First-principles data

With MS2, we obtain for monoclinic Si$_4$TaV (space group Cm, No. 8) (in the TaNbSi$_4$ lattice) an electronic DOS in a window of about ±0.2 eV centered on the Fermi energy of 0.598 states/eV per atom.

With vdW-DF-cx, we obtain for B2 AlRh ([110] axis strained uniaxially by -2%) an electronic DOS in a window of about ±0.2 eV centered on the Fermi energy of 0.327 states/eV per atom, a Fermi-surface average of v$_F$ of 5.163 10⁵ m/s, a strain energy per atom of 4.178 meV atom⁻¹ and an applied uniaxial stress (σ > 0 for tension) of -5.120 GPa.

With r2SCAN, we obtain for tetragonal AgAu$_3$Zn$_2$ (space group P4/mmm, No. 123) (in the Au$_3$AgCu$_2$ lattice) an electronic DOS in a window of about ±0.2 eV centered on the Fermi energy of 0.278 states/eV per atom.

Calculations on monoclinic AlCu$_2$ (space group C2/m, No. 12) with r2SCAN+SOC yield an electronic DOS in a window of about ±0.2 eV centered on the Fermi energy of 0.240 states/eV per atom.